First-principles data

zinc-blende InP (F-43m, cubic), indium-vacancy-assisted migration of indium-site calcium, path: the lowest for long-range travel, charge -4 by hybrid DFT (HSE06) (remark: the pair may not be bound; a rival form or path lies close; the same calculation in r2SCAN missed its lab check) => lowest principal component of the activation elastic dipole tensor, transition state minus the orientation average of the ground state (positive if the crystal expands) -8.2 eV, middle principal value of the elastic dipole difference between the transition state and the orientational average of the ground state, positive for expansion -0.5 eV, maximum eigenvalue of the elastic dipole difference P_saddle − ⟨P_gs⟩, with ⟨ ⟩ the average over orientations (positive = expansive) 2.3 eV
one H atom on free-standing pristine monolayer 1H-WS2 by r2SCAN+rVV10 (remark: barely checked against measurements) => binding energy at the most stable site (relative to the free atom, positive if bound) 0.46 eV, deepest-site energy referenced to half the gas-phase H2 energy, negative if favorable 1.87 eV
O vacancy near the interface of Hf0.5Zr0.5O2/SiO2 on Si(001), 2.2 Å inside the a-SiO2 layer, measured from interface 4 at the lower Si (001) face, site with 2 Si neighbours by hybrid DFT (HSE06) (remark: one site in one model; one charge is only metastable; this method missed its lab check; includes rebonding) => configuration coordinate displacement ΔQ for the +1/0 transition 11.7 amu^½ Å
gas-phase dissociative electron attachment e⁻ + SiCpF3 → SiCpF2⁻ + F by CCSD(T)//ωB97X-D3(BJ) (remark: not checked against measurements) => thermochemical onset at 0 K 4.81 eV
gaseous AsOCl2, name: dichlorooxoarsenic by G0W0@ωB97X-D3(BJ)//ωB97X-D3(BJ) (remark: not checked against measurements) => ionisation energy of occupied level 13, counted from the highest, degenerate levels grouped 14.5 eV, ionisation energy of occupied level 14, counted from the highest, degenerate levels grouped 15.1 eV, ionisation energy of occupied level 15, counted from the highest, degenerate levels grouped 15.2 eV, ionisation energy of occupied level 16, counted from the highest, degenerate levels grouped 15.5 eV, ionisation energy of occupied level 17, counted from the highest, degenerate levels grouped 19.2 eV, ionisation energy of occupied level 18, counted from the highest, degenerate levels grouped 19.8 eV
CaF2(111), reaction Ca* + F* + SiH4(g) → CaH* + SiH3F(g) at a top Ca atom (originally bonded to 7 F), 1.52 nm² cell by ωB97M-V//r2SCAN+rVV10 (remark: not checked against measurements) => reaction energy ΔE for taking up the ligand 1.31 eV
reaction Ru(C6H6)(chd)* → Ru(C6H6)* + chd* on Ru(10-15) precovered with 1.2 chd per nm², 1.69 nm² cell, chd: 1,3-cyclohexadiene by RPBE//rev-vdW-DF2 (remark: an adsorbate's ring lies on the surface, and has nearly left its metal; DFT didn't follow the whole path) => E_TS − E_IS, with the adsorbed reactant as initial state 0.26 eV
interstitial O near the interface of amorphous HfO2 on amorphous InGa3Zn2O8, 0.7 Å into the amorphous HfO2 from interface 1, bonded to 1 O at charge +2, bonded to 2 Hf + 2 Zn at charge -2 by hybrid DFT (HSE06) (remark: one site in one model; this method missed its lab check) => isotropic 17O hyperfine splitting constant of the atom bearing the most spin density, in the -1 charge state -65.6 MHz